First-principles data

r²SCAN predicts that triclinic FeAl<sub>2</sub>Se<sub>3</sub>S (P1) has a root-mean-square displacement of Fe along one axis at 0 K of 0.050 angstrom, a root-mean-square displacement of Al along one axis at 0 K of 0.053 angstrom, a root-mean-square displacement of Se along one axis at 0 K of 0.045 angstrom and a root-mean-square displacement of S along one axis at 0 K of 0.054 angstrom. r²SCAN predicts that SrAl2Sb2O7 (R32) has a root-mean-square displacement of Sr along one axis at 0 K of 0.043 angstrom, a root-mean-square displacement of Al along one axis at 0 K of 0.046 angstrom, a root-mean-square displacement of Sb along one axis at 0 K of 0.037 angstrom and a root-mean-square displacement of O along one axis at 0 K of 0.062 angstrom. r²SCAN gives orthorhombic NaAlP<sub>2</sub>S<sub>6</sub> (Fdd2) a root-mean-square displacement of Na along one axis at 0 K of 0.077 angstrom, a root-mean-square displacement of Al along one axis at 0 K of 0.055 angstrom, a root-mean-square displacement of P along one axis at 0 K of 0.048 angstrom and a root-mean-square displacement of S along one axis at 0 K of 0.057 angstrom. r²SCAN predicts that Be2Si2As3P (C2) has a root-mean-square displacement of Be along one axis at 0 K of 0.066 angstrom, a root-mean-square displacement of Si along one axis at 0 K of 0.046 angstrom, a root-mean-square displacement of As along one axis at 0 K of 0.039 angstrom and a root-mean-square displacement of P along one axis at 0 K of 0.046 angstrom. r²SCAN gives orthorhombic MgSiAsP (I2<sub>1</sub>2<sub>1</sub>2<sub>1</sub>) a root-mean-square displacement of Mg along one axis at 0 K of 0.060 angstrom, a root-mean-square displacement of Si along one axis at 0 K of 0.049 angstrom, a root-mean-square displacement of As along one axis at 0 K of 0.042 angstrom and a root-mean-square displacement of P along one axis at 0 K of 0.050 angstrom. r2SCAN+rVV10 gives monoclinic MnIn<sub>2</sub>Se<sub>2</sub>S<sub>2</sub> (C2) a root-mean-square displacement of Mn along one axis at 0 K of 0.052 angstrom, a root-mean-square displacement of In along one axis at 0 K of 0.043 angstrom, a root-mean-square displacement of Se along one axis at 0 K of 0.046 angstrom and a root-mean-square displacement of S along one axis at 0 K of 0.055 angstrom. r²SCAN predicts that monoclinic AgMgP<sub>2</sub>O<sub>7</sub> (C2) has a root-mean-square displacement of Ag along one axis at 0 K of 0.041 angstrom, a root-mean-square displacement of Mg along one axis at 0 K of 0.052 angstrom, a root-mean-square displacement of P along one axis at 0 K of 0.040 angstrom and a root-mean-square displacement of O along one axis at 0 K of 0.058 angstrom. r²SCAN gives monoclinic Cd<sub>2</sub>Si<sub>2</sub>As<sub>3</sub>P (C2) a root-mean-square displacement of Cd along one axis at 0 K of 0.045 angstrom, a root-mean-square displacement of Si along one axis at 0 K of 0.049 angstrom, a root-mean-square displacement of As along one axis at 0 K of 0.042 angstrom and a root-mean-square displacement of P along one axis at 0 K of 0.049 angstrom. r²SCAN gives SnMoO4 (I41md) a root-mean-square displacement of Sn along one axis at 0 K of 0.029 angstrom, a root-mean-square displacement of Mo along one axis at 0 K of 0.030 angstrom and a root-mean-square displacement of O along one axis at 0 K of 0.053 angstrom. r2SCAN+rVV10 predicts that triclinic MnIn<sub>2</sub>Se<sub>3</sub>S (P1) has a root-mean-square displacement of Mn along one axis at 0 K of 0.052 angstrom, a root-mean-square displacement of In along one axis at 0 K of 0.043 angstrom, a root-mean-square displacement of Se along one axis at 0 K of 0.046 angstrom and a root-mean-square displacement of S along one axis at 0 K of 0.056 angstrom.